DFT results

Hartree-Fock run on chalcopyrite zinc germanium arsenide (space group I4̄2d), bismuth substitutional on arsenic, 1 in 16 finished: computed maximum gap around the Fermi energy = 6.521 eV, computed HOMO-LUMO energy gap ΔE_HL = 6.521 eV; vs measured: undoped ZnGeAs2 (chalcopyrite, I-42d): band gap = 1.15 eV (at Γ)
DFT (PBEsol) run on O₁₂Sc₇Sn (space group P1), middle pair finished: computed maximum gap around the Fermi energy = 2.255 eV, computed HOMO-LUMO energy gap ΔE_HL = 1.343 eV
DFT (r2SCAN) run on La6RhTe2 (space group P-62m) finished: formation energy per atom = -1.02 eV atom⁻¹
hybrid DFT (HSE06) run on CrIr5 (space group P-62m) finished: computed electronic band gap = 0.00 eV
DFT (r2SCAN) run on HfTiIr2Co2Zn2 (space group P-4m2), neutral Zn-on-Hf antisite, 32-atom cell, from the pure elements finished: defect formation enthalpy ΔH_f = 1.95 eV
rVV10 run on CrAl12 (space group Im-3), (001) surface, 3.7 Å film finished: computed electronic band gap = 0.00 eV
HSEsol run on Sr2Cu6As5 (space group I4/mmm) finished: N(E) within ~0.4 eV of E_F = 0.191 states/eV per atom
DFT (r2SCAN) run on GaAl2N2As (space group P1), Fe substituting for Ga (site 1 of 2), 1 in 8 finished: unit-cell parameter a = 3.355 Å, unit-cell edge length b = 5.567 Å, cell parameter along the c axis = 9.275 Å, mean distance between the dopant and its 4 nearest neighbours = 2.281 Å, volumetric strain based on volume per atom = -0.282 %
r2SCAN+SOC run on La9AlSn2 (space group P4/mmm), neutral Al-on-Sn antisite, 24-atom cell finished: N(E) within ~0.4 eV of E_F = 1.143 states/eV per atom
HISS run on FeCoZn (space group I4mm), (100) surface, 11.4 Å film finished: N(E) within ~0.2 eV of E_F = 0.160 states/eV per atom, near-E_F spin polarization = 32.13 %
HSEsol run on Br₂Cl₄Cs₂Te (space group I4/mmm) finished: computed E_g (direct) = 3.348 eV, hole conductivity effective mass (directional harmonic mean) = 1.555 m₀
hybrid DFT (HSE06) run on La5AgIn4 (space group P4/mmm), (110) surface, 10.4 Å film finished: WF = 2.87 eV
hybrid DFT (HSE06) run on MoSiV (space group P6̄2m) (remark: doubtful: it includes the strain energy of another functional's geometry) finished: formation energy per atom = -0.46 eV atom⁻¹
rMS-RPBEl run on SiC (silicon carbide) (space group P3m1), beryllium substitutional on silicon (site 1 of 5), 20% Be finished: optical reflectivity at a wavelength of 589 nm = 26.02 %, refractive index at a wavelength of 589 nm = 1.480, extinction coefficient at 589 nm = 1.361, refractive index at a wavelength of 193 nm = 3.336, extinction coefficient at 193 nm = 1.239
rev-vdW-DF2 run on BiOsSe (space group P2₁/c), (010) surface, 16.0 Å film finished: valence band maximum below the vacuum level = 4.62 eV
DFT (r2SCAN) run on As₂Ga₂InSb (space group I4̄m2) (remark: doubtful: the gap is so narrow that the bands may be crossed or inverted) finished: computed electronic band gap = 0.08 eV